DFT results

Cr2AlB2 in Cmmm, (100) surface, 5.8 Å film
functional: r²SCAN+rVV10
work function: 4.44 eV

IrCuAl2 in Fm-3m, Ga_Al center, 1 in every 16 substituted
functional: GGA-PBEsol
substitution energy: 0.75 eV

Mn4CuAl5 in P4/mmm, (110) surface, 5.8 Å film
functional: GGA-PBEsol
surface energy: 2.04 J/m²

Fe7Si in I4/mmm
functional: GGA-PBEsol
lattice constant a: 3.939 Å
lattice constant c: 11.06 Å
density: 8.104 g/cm³
mean distance to the nearest neighbour: 2.398 Å
shortest distance between two atoms: 2.394 Å
expt.: Fe7Si (phase not stated): density = 7.49 g/cm³ (initial density of shock-wave samples)

Al2PSb in I-42d, As substituting for Sb, 1 in 16
functional: rev-vdW-DF2
calculated widest gap near the Fermi level: 1.209 eV
calculated gap between filled and empty levels: 1.209 eV

ScTiSnN in P63mc, Ti_Sn⁰ center, supercell size: 32 atoms
functional: OFR2
density of states within about 0.4 eV of the Fermi level: 0.567 states/eV per atom

CsSnSb in P63mc, Si_Sb center, 1 in every 8 substituted
functional: PBE0
net spin moment of the cell: 1 μB
largest spin moment on one atom: 0.128 μB

In3AlGa2As3Sb3 in P31m
functional: SevenNet-l3i5 (machine-learned potential)
bulk modulus: 45 GPa

BaPdCuSb2 in P4/nmm, (100) surface, 7.0 Å film
functional: r²SCAN
calculated band gap: 0.00 eV

fergusonite LuNbO4(010) surface in C2/c, d_slab = 10.8 Å
functional: GGA-PBEsol
surface energy: 1.34 J/m²

ordered Sn0.8Ge0.2Te(100) surface in I4, d_slab = 19.7 Å
functional: r²SCAN
electron affinity: 3.72 eV

Ca3AlO in Pm-3m
functional: r²SCAN
lattice constant a: 4.823 Å